Simulation summary

[DFT-r2SCAN] Ni6 P4 Y1 (space group P-6m2, #187): interband ε2 (3 eV) = 11, interband ε2 (5 eV) = 7.7
[r²SCAN+U] Ag1 Cr1 F6 Zn1 (space group P-31c, #163): field gradient Vzz (Cr) = 0.67 ×10²¹ V/m², field gradient's asymmetry (Cr) = 0.00, quadrupole coupling size (Cr) = 2.43 MHz, highest NQR line (Cr) = 1.21 MHz, field gradient Vzz (F) = -7.64 ×10²¹ V/m², field gradient's asymmetry (F) = 0.68